HSE06 run on 1T-SnSe2 (P-3m1), Se vacancy (remark: further charges may be stable) finished: transition level above valence band (+2/0) = 0.89 eV, transition level below conduction band (+2/0) = 0.41 eV
r2SCAN run on Ag2CdSiSe2S2(1 1 0) slab (C2), half a plane of Cd termination above S, from the bulk band edges finished: ionization energy = 5.5 eV
r²SCAN+rVV10 run on Te2SO7 (Pmn21) finished: layer ionisation energy = 8.56 eV, layer electron affinity = 4.53 eV, layer thickness between outermost nuclei = 8.85 Å, layer spacing in the crystal = 6.96 Å, shortest contact between layers = 2.84 Å
r2SCAN run on intermetallic Ba2Ag4In3Sn(1 0 0) slab (P-4m2), BaAg2In2 termination above BaAg2InSn finished: work function = 3.5 eV